Within r²SCAN, a Co₃GaGe₂(112̄1) slab [#191] is found to have a surface formation energy of 1.76 J m-2.
an Al₃Hf₄(101̄2) slab [#191] was studied in r²SCAN, where its surface formation energy equals 2.04 J m-2.
an Ag₇Cr₈CuHf₈S₃₂(1 1 1) slab [#42] was studied in r²SCAN (remark: perhaps lowered by a distortion), where its surface formation energy equals 0.79 J m-2.
an OZr₂(112̄2) slab [#149] was studied in r²SCAN, where its surface formation energy equals 1.69 J m-2.
an AlLu₃Ni₈(101̄1) slab [#194] (NSP calculation) was studied in r²SCAN, where its surface formation energy equals 1.97 J m-2.
a HfO₃Zn(112̄6) slab [#167] was studied in r²SCAN, where its surface formation energy equals 1.38 J m-2.
Within r²SCAN, the (023) surface of Nb4GaC2 [Cmcm] is found to have a surface formation energy of 2.40 J m-2.
Within r²SCAN, the (001) surface of Ni2AuAl [P4/mmm] (no spin) is found to have a surface formation energy of 1.69 J m-2.
Within r²SCAN, a Ni₄Sc₃Ti(1 1 1) slab [#123] (NSP calculation) is found to have a surface formation energy of 1.62 J m-2.
Within r²SCAN, a F₂Se₃SnSr₂(1 3 1) slab [#62] is found to have a surface formation energy of 0.45 J m-2.
an Al₂GeHf(0 0 1) slab [#139] was studied in r2SCAN+rVV10, where its surface formation energy equals 1.48 J m-2.
The (121) surface of YVO3 [Pnma] was studied in r2SCAN+rVV10, where its surface formation energy equals 1.70 J m-2.